an O vacancy with added S near the interface of amorphous SiO2 on amorphous InGaZnO4, 0.8 Å into the amorphous InGaZnO4 from interface 1; HISS (remark: one site in one model; shallow levels aren't counted; the passivant doesn't stay bonded at the defect; includes a wider rearrangement of the stack; a more oxidized form may be more stable; its depth differs with its charge); equilibrium charge state for EF = E_VBM of a-InGaZnO4 6 e
O vacancy with added N near the amorphous Al2O3/amorphous InGaZnO4 interface, within non-crystalline Al2O3, 2.0 Å from interface no. 1; DFT-HSE06 (remark: one site in one model; shallow levels aren't counted; the defect moves or rebonds away from this site; includes a wider rearrangement of the stack; a more oxidized form may be more stable); equilibrium charge state for EF = E_VBM of a-InGaZnO4 5 e